Computed values

Ga1 Ge1 H1 Sr1 [P3m1], temperature: 300, grain: 20, mass of: Ge, mass: 124.0 by Boltzmann equation in r2SCAN+rVV10, with Ge's mass set to 124 => mean lattice thermal conductivity in grains of 20 nm at 300 K by the Boltzmann equation in r2SCAN, with one element's mass changed 3.11 W/(m K)
Zn4TeS3 [R3m], temperature: 300, grain: 20, mass of: Zn, mass: 112.4 by Boltzmann equation in r2SCAN+rVV10, with Zn's mass set to 112.4 => mean lattice thermal conductivity in grains of 20 nm at 300 K by the Boltzmann equation in r2SCAN, with one element's mass changed 2.43 W/(m K)